Calculated properties

PW91 predicts that B33 ZrNi(001) (Cmcm) (thickness t = 10.2 Å) has a surface energy of 2.08 J/m².
PBE gives CaPd₂Ge₂(100) (I4/mmm) (thickness t = 8.7 Å) a work function of 4.04 eV.
PBEsol predicts that a neutral missing Al atom (V_Al) in InGaAlSb₃ (P3m1) (24-atom simulation cell) has a mean outward shift of the defect site's first shell of neighbours of -0.488 Å and a largest shift of a host atom of 1.872 Å.
r2SCAN+D4 gives Hg₂Zn₃S₄Se (Cm) a calculated widest gap near the Fermi level of 0.707 eV and a calculated gap between filled and empty levels of 0.707 eV.
PBE gives NiCuSe₂S₂(110) (P2/m) (thickness t = 5.8 Å) a work function of 5.02 eV.
PBEsol+D3(BJ) gives the (100) surface of Al3As2Sb (Imm2) (6.2 Å film) an electron affinity of 5.01 eV.
LDA gives MoRuGe₂ (P2₁) a calculated band gap of 0.00 eV.
PET-OMat-S (machine-learned potential) predicts that HfZrSn₂S₈ (C222) has a formation energy of -0.80 eV per atom.
PBEsol gives a neutral P-on-In antisite (P_In) (site 1 of 2) in In₃AlP₄ (P4̄m2) (32-atom simulation cell) a mean outward shift of the defect site's first shell of neighbours of -0.122 Å and a largest shift of a host atom of 0.124 Å.
PBEsol predicts that a neutral Te-on-Se antisite (Te_Se) (next to 4 Cd) in Cd₃Hg₂Se₂Te₃ (Cm) (30-atom supercell, referenced to the pure elements) has a formation energy of 0.31 eV.
r2SCAN+D3(BJ)-ATM predicts that TiZrC₂(110) (P4/mmm) (thickness t = 6.8 Å) has a work function of 3.92 eV.
PBE gives Ge₅Si₂C(112̄0) (P3m1) (thickness t = 5.7 Å) a work function of 4.52 eV.